First-principles data

r2SCAN run on GdSi2 on a Si (110) substrate finished: interfacial energy = 0.78 J/m2
r2SCAN run on V3Sn on a Ga2AsSb (001) substrate finished: interfacial energy = 0.61 J/m2
r2SCAN run on PdBi2 on a Ge (111) substrate finished: interfacial energy = 0.52 J/m2
r2SCAN run on Sn on an AlSb (001) substrate finished: interfacial energy = 0.23 J/m2
r2SCAN run on YIr on an In2AsP (001) substrate finished: interfacial energy = -0.38 J/m2
r2SCAN run on RhSn on β-Ga2O3(001) finished: interfacial energy = 1.64 J/m2
r2SCAN run on MoIr3 on a diamond (100) substrate finished: interfacial energy = 4.39 J/m2
r2SCAN run on VPt2 on Si(110) finished: interfacial energy = -0.72 J/m2
r2SCAN run on WSi2 on c-BN(001) finished: interfacial energy = 4.77 J/m2
r2SCAN run on Ag on an AlP (001) substrate finished: interfacial energy = 1.20 J/m2
r2SCAN run on Pt3Ga on an InAlAs2 (001) substrate finished: interfacial energy = -0.15 J/m2
r2SCAN run on CoSn2 on a β-Ga2O3 (-201) substrate finished: interfacial energy = 0.83 J/m2
r2SCAN run on Nb4N5 on a Ga2AsP (110) substrate finished: interfacial energy = 1.77 J/m2
r2SCAN run on Be on GaN(10-10) finished: interfacial energy = 0.42 J/m2
r2SCAN run on YSi on a Si (110) substrate, with interfacial Li finished: interfacial energy = 0.66 J/m2
r2SCAN run on ScB2 on a SiGe (100) substrate finished: interfacial energy = 1.29 J/m2
r2SCAN run on YAu on a CdSe (000-1) substrate finished: interfacial energy = -1.25 J/m2
r2SCAN run on TiPt3 on an InAlAs2 (001) substrate finished: interfacial energy = 0.71 J/m2
r2SCAN run on ZrNi2Si2 on an In2AsP (001) substrate finished: interfacial energy = 0.27 J/m2
r2SCAN run on VRh3 on c-BN(001) finished: interfacial energy = 3.84 J/m2
r2SCAN run on ScNi2 on a GaN (10-10) substrate finished: interfacial energy = 0.76 J/m2
r2SCAN run on Tl on an InAlP2 (001) substrate finished: interfacial energy = 0.77 J/m2
r2SCAN run on V2H on a β-Ga2O3 (-201) substrate finished: interfacial energy = -1.27 J/m2
r2SCAN run on Bi on a ZnS (001) substrate finished: interfacial energy = 0.86 J/m2
r2SCAN run on YS on a c-BN (110) substrate finished: interfacial energy = 2.58 J/m2
r2SCAN run on ZrAg on GaN(000-1) finished: interfacial energy = 0.71 J/m2
r2SCAN run on NbRh on a Si (100) substrate finished: interfacial energy = -0.54 J/m2
r2SCAN run on MgIn on an AlGaN2 (0001) substrate finished: interfacial energy = 0.67 J/m2
r2SCAN run on NbSn2 on an AlGaN2 (10-10) substrate finished: interfacial energy = 1.73 J/m2
r2SCAN run on Ta3Sn on diamond(001) finished: interfacial energy = 3.59 J/m2
r2SCAN run on NiAs on a GaN (000-1) substrate finished: interfacial energy = 1.49 J/m2
r2SCAN run on TiSi on an InAlP2 (110) substrate finished: interfacial energy = 0.77 J/m2